Calculated properties

Crystal	Space group	Case	Theory	Result
tetragonal TaScO4	No. 109	-	r²SCAN	mass density 6.76 g cm⁻³; cohesive energy (E_coh) 7.34 eV/atom
TlSn2Br5	Pna21	-	HSE06	assured hole DOS mass mdh calculated with the HSE06 hybrid functional 1.82 m_0
tetragonal AlHg2AgTe4	No. 121	temperature: 600, bands: hse06, carriers: holes, doping: 19	AMSET without the carriers' screening of phonons (r²SCAN's bands fitted to HSE06's, with spin-orbit coupling)	p-type carrier mobility at 600 K computed with AMSET 19 cm2/V·s; AMSET-calculated p-type mobility at 600 K along the axis with the second-highest mobility 18 cm2/V·s; relative contribution of polar optical phonons to hole scattering in the pure crystal at 600 K 95 %; polar optical phonon scattering rate of holes in the pure crystal at 600 K 154.4 per ps; AMSET-calculated mobility at 600 K for a hole concentration of 10¹⁹ cm⁻³ 18 cm2/V·s; AMSET electrical conductivity at 600 K for a hole concentration of 10¹⁹ cm⁻³ 28 S/cm
rhombohedral Zr2HfC2	No. 166	-	r²SCAN	maximum local magnetic moment 0.10 μB; μ_0M_s 0.00 T; absolute spin polarisation at the Fermi level 0.00 %; energy by which FM order is favored over the best competing order -10 meV per magnetic atom
Fe2IrAg4Au5	P4/mmm	(102) surface	r²SCAN	vacuum work function 4.46 eV
cubic MgSc3N(110) slab	No. 221	-	r²SCAN	vacuum work function 3.55 eV
rhombohedral ZnMgO2	No. 166	temperature: 300, mass of: Zn, mass: 24.3	Boltzmann equation in the hybrid HSE06, with Zn's mass set to 24.3	orientationally averaged κph at room temperature from the BTE with HSE06 force constants and an artificial mass for one element 20.50 W/(m K); maximum directional κ_lat at room temperature from the phonon BTE with HSE06 force constants and an artificial mass for one element 21.11 W/(m K); HSE06 Boltzmann-transport lattice thermal conductivity κl along the poorest-conducting direction at room temperature after mass substitution on one element 19.28 W/(m K); κph along the most conductive direction divided by κph along the least conductive at room temperature (Peierls–Boltzmann equation, HSE06, one element's mass artificially changed) 1.09; HSE06-BTE mean phonon thermal conductivity κph at room temperature with no isotope disorder and the mass of one element substituted 21.28 W/(m K); HSE06-BTE average phonon linewidth normalized by frequency at room temperature with mass substitution on one element 1.85 %
YZnAsO	R-3m	temperature: 300	Boltzmann equation in PET-MAD, on a structure that the potential relaxed and DFT didn't	wave-like tunneling fraction of κL at room temperature from the Boltzmann transport equation with a machine learning potential 3.00 %; fractional four-phonon scattering rate Γ4/Γ_tot of heat-carrying phonons at room temperature from the Boltzmann transport equation (BTE) using an ML interatomic potential 7.0 %; phonon MFP at 50% of cumulative κL at room temperature from the Boltzmann transport equation with an MLIP 47.7 nm; lattice thermal conductivity κa at room temperature (Boltzmann transport, ML potential) 6.08 W/(m K); κ_lat along the b axis at room temperature from the phonon Boltzmann equation with a machine-learned potential 6.08 W/(m K); κL along c at room temperature (MLIP-BTE) 4.06 W/(m K)
orthorhombic Cu7Ba5K7O12	No. 38	-	HSE06	κL along a at room temperature (HSE06, BTE) 1.25 W/(m K); bb component of the lattice thermal conductivity tensor at room temperature (BTE with HSE06 force constants) 1.01 W/(m K); phonon thermal conductivity along c at room temperature from Boltzmann transport calculations with the HSE06 hybrid functional 1.05 W/(m K); cutoff MFP giving half of the total lattice thermal conductivity at room temperature by the BTE with the HSE06 hybrid functional 44.3 nm; average lattice thermal conductivity without isotope scattering at room temperature from the Boltzmann transport equation using HSE06 1.10 W/(m K); fractional four-phonon scattering rate Γ4/Γ_tot of heat-carrying phonons at room temperature from the HSE06 Boltzmann transport equation (BTE) 13.1 %
rhombohedral TaMg3O2N2	No. 166	-	r²SCAN	net magnetic moment μ 0.00 Bohr magnetons per atom
monoclinic TaTiB2	No. 11	-	r²SCAN	mass density 9.52 g cm⁻³; energy relative to the most stable decomposition products -12 meV atom⁻¹; cohesive energy (E_coh) 7.17 eV/atom; total DOS at the Fermi energy 0.34 per eV per atom
hexagonal Co3Ta	No. 194	-	r²SCAN	bulk modulus B0 213 GPa